DFT results

Crystal, Space group, Functional, K0 [GPa]
Mg4Ag3In, P4/mmm, DFT-PBEsol, 64
CsZnSb, P-6m2, PET-MAD-S 1.6 (machine-learned potential), 25
Y2SnSe, "R-3m, #166", DFT-r2SCAN, 61
Pb2CaSbBr2Cl, "P4/mmm, #123", DFT-HSE06, 32
Ag2SiS3, Cmc21, DFT-PBEsol, 64
Ta8CoSi3, P422, SevenNet-l3i5 (machine-learned potential), 210
WNbGe2, "P-6m2, #187", PET-OMAD-S (machine-learned potential), 176
RhPtAl2, "Cmmm, #65", DFT-PBEsol, 208